{"compound": "Cs2RbAsF6", "space_group": "Fm-3m", "method": "HISS", "calculated maximum gap around the Fermi energy [eV]": 6.372, "calculated energy separation between the highest filled and lowest empty states [eV]": 6.372}